DFT results

Mg2CdZnO4 (Pm) by DFT-PBEsol => lowest optical phonon at the zone centre (negative if imaginary) 75.07 cm⁻¹
MgCdSc4O8 (F-43m) by DFT-PBEsol => lowest optical phonon at the zone centre (negative if imaginary) 124.0 cm⁻¹, mean electronic relative permittivity 4.316, long-wavelength refractive index (mean over directions) 2.078, birefringence (extraordinary less ordinary index) 0.000
chalcopyrite BeGeP₂, -3% uniaxial strain along [001] by DFT-PBEsol => lowest optical phonon at the zone centre (negative if imaginary) 128.5 cm⁻¹
monoclinic Co₃PdSi₄ (Pm, monoclinic) by PET-OMat-S (machine-learned potential) => lowest optical phonon at the zone centre (negative if imaginary) 131.6 cm⁻¹
tetragonal InO₆RbZr₂ (I4̄2m, tetragonal), at 6 GPa by MACE-MPA-0+D3(BJ) (machine-learned potential) => lowest optical phonon at the zone centre (negative if imaginary) -143.5 cm⁻¹
marcasite-type ruthenium diantimonide (Pnnm, orthorhombic) by RPBE => lowest optical phonon at the zone centre (negative if imaginary) 84.63 cm⁻¹
MoSSe, sheet, +2% biaxial strain in its plane by CHGNet 0.3.0 (machine-learned potential) => lowest optical phonon at the zone centre (negative if imaginary) 149.1 cm⁻¹
TiGa (P4/nmm) by DFT-r2SCAN => lowest optical phonon at the zone centre (negative if imaginary) 37.75 cm⁻¹
rhombohedral GaIn₂O₆Sc (R3, rhombohedral) by DFT-PBE => lowest optical phonon at the zone centre (negative if imaginary) 127.6 cm⁻¹
trigonal CoMgO₂ (P3m1, trigonal) by CHGNet 0.3.0 (machine-learned potential) (remark: not the ground state) => lowest optical phonon at the zone centre (negative if imaginary) 73.83 cm⁻¹
NaTiAs (P4/nmm) by DFT-PBEsol => lowest optical phonon at the zone centre (negative if imaginary) 124.6 cm⁻¹
A15 Nb₃Pt (Pm3̄n, cubic), at 2 GPa by PET-OMat-S (machine-learned potential) => lowest optical phonon at the zone centre (negative if imaginary) 106.0 cm⁻¹
orthorhombic CrSi₆Zr₂ (C222, orthorhombic) by PET-OMat-S (machine-learned potential) => lowest optical phonon at the zone centre (negative if imaginary) 116.5 cm⁻¹
tetragonal ClNPt₂ (P4̄m2, tetragonal) by DFT-PBEsol => lowest optical phonon at the zone centre (negative if imaginary) 102.0 cm⁻¹
δ-WN (P-6m2), at 4 GPa by PET-MAD-S 1.6 (machine-learned potential) => lowest optical phonon at the zone centre (negative if imaginary) 414.4 cm⁻¹
tetragonal Au₂MgS₄Sn (I4̄, tetragonal) by PET-OMAD-S (machine-learned potential) => lowest optical phonon at the zone centre (negative if imaginary) -36.84 cm⁻¹
chalcopyrite CuGaSe2 (I-42d), +3% biaxial strain in the (001) plane by DFT-PBE => lowest optical phonon at the zone centre (negative if imaginary) 60.70 cm⁻¹
monoclinic NiPd₂PtSi₄ (Pm, monoclinic) by PET-OMat-S (machine-learned potential) => lowest optical phonon at the zone centre (negative if imaginary) 74.55 cm⁻¹
cubic Mg₃Zn (Pm3̄m, cubic) by PET-OMat-S (machine-learned potential) => lowest optical phonon at the zone centre (negative if imaginary) 116.5 cm⁻¹
MgHgZn2O4 (P3m1) by PET-OMAD-S (machine-learned potential) => lowest optical phonon at the zone centre (negative if imaginary) 25.89 cm⁻¹
rhombohedral Pb₂SSe (R3̄m, rhombohedral), at 3 GPa by DFT-PBEsol => lowest optical phonon at the zone centre (negative if imaginary) 61.63 cm⁻¹
TaNb6P7 (P-6m2) by PET-MAD-S 1.6 (machine-learned potential) => lowest optical phonon at the zone centre (negative if imaginary) 64.57 cm⁻¹
tetragonal Al₃In (I4/mmm, tetragonal) by DFT-PBEsol => lowest optical phonon at the zone centre (negative if imaginary) 126.1 cm⁻¹
CdZnF4 (Cmmm), at 6 GPa by PBEsol+D3 => lowest optical phonon at the zone centre (negative if imaginary) -99.86 cm⁻¹
Ge3Si (P3m1) by GFN1-xTB (tight binding) => lowest optical phonon at the zone centre (negative if imaginary) 46.01 cm⁻¹
orthorhombic Ge₂O₈SiSn (Cmm2, orthorhombic) by PET-OMat-S (machine-learned potential) => lowest optical phonon at the zone centre (negative if imaginary) 129.7 cm⁻¹
trigonal Cd₂SeTe (P3m1, trigonal), +3% biaxial strain in the (0001) plane by PET-MAD-S 1.6 (machine-learned potential) => lowest optical phonon at the zone centre (negative if imaginary) 33.57 cm⁻¹
orthorhombic I₃InPb (Cmcm, orthorhombic) by PET-MAD-S 1.6 (machine-learned potential) => lowest optical phonon at the zone centre (negative if imaginary) 14.53 cm⁻¹
ZnMnSb2 (P4/nmm) by PET-OMat-S (machine-learned potential) (remark: not the ground state) => lowest optical phonon at the zone centre (negative if imaginary) -66.30 cm⁻¹
rhombohedral Ba₂BiO₆Sb by DFT-PBEsol => lowest optical phonon at the zone centre (negative if imaginary) 19.60 cm⁻¹
rhombohedral Al₂GaO₆Sc (R3, rhombohedral) by DFT-PBE => lowest optical phonon at the zone centre (negative if imaginary) 180.9 cm⁻¹
orthorhombic MoW (Cmmm, orthorhombic) by MACE-MPA-0 (machine-learned potential) => lowest optical phonon at the zone centre (negative if imaginary) 155.8 cm⁻¹